Ba2YNpO6 (C2/m) / r2SCAN+U / mean Bader basin volume (Ba) 23.8 Å³ / mean Bader basin volume (Y) 12.2 Å³ / mean Bader basin volume (Np) 14.7 Å³ / mean Bader basin volume (O) 14.9 Å³